Ba2MoO4 in I4/mmm, neutral oxygen vacancy defect (Vac_O) (next to 2 Mo), supercell size: 35 atoms, reference: pure elements | TM (remark: doubtful: it includes the strain energy of another functional's geometry) | defect formation energy: 5.96 eV
Mg2Pd3Y in P4/mmm, neutral yttrium vacancy defect (Vac_Y), supercell size: 24 atoms, reference: pure elements | r2SCAN meta-GGA | defect formation energy: 2.76 eV
Br2N3S2V in P-1, neutral sulfur vacancy defect (Va_S) (site 1 of 2), supercell size: 32 atoms, reference: pure elements | PET-OMat-S+D3(BJ) (machine-learned potential) | defect formation energy: -0.01 eV
MgCd2Zn3S6 in Cm, neutral F interstitial, 36-atom cell, from the pure elements | HSE06 hybrid DFT (remark: doubtful: it includes the strain energy of another functional's geometry) | defect formation energy: -1.37 eV
Ga4In4Se5Te3 in Pm, neutral tellurium-on-selenium antisite (Te_Se) (site 2 of 5), supercell size: 32 atoms, reference: pure elements | r2SCAN+D3(BJ) | defect formation energy: 0.49 eV
Hg4S2SeTe in I-42m, neutral S vacancy, 32-atom cell, from the pure elements | HSE06 hybrid DFT (remark: doubtful: it includes the strain energy of another functional's geometry) | defect formation energy: 0.91 eV
SrAuZn11 in P-1, neutral Zn vacancy (next to 1 Au, 1 Sr and 12 Zn), 26-atom cell, from the pure elements | HSE06 hybrid DFT (remark: doubtful: it includes the strain energy of another functional's geometry) | defect formation energy: 0.82 eV
CdS in R3m, neutral sulfur vacancy defect (Vac_S) (site 3 of 4), 32-atom supercell, Cd-rich conditions | HSE06 hybrid DFT | defect formation energy: 1.49 eV